DFT results

Formula; System; Functional; Remark; ΔBE(Zn 2p3/2) vs. the substrate peak [eV]
pristine (10-10)-oriented slab of wurtzite-phase ZnO; "surface Zn atom (bonded to 3 O, and to Cl of the adsorbate; level with the adsorbate-free surface's top heavy atom; one of 3 alike) beside the adsorbed product of the step SiCl3* → SiCl2* + Cl* (earlier: Si2Cl6 dissociates at its bond to SiCl3; SiCl3 = trichlorosilyl), coverage 0.75 per nm²"; HSE06 ΔSCF on r²SCAN+rVV10 geometries; "its lab check passed, but had no case like this; the product may have lower forms"; 0.23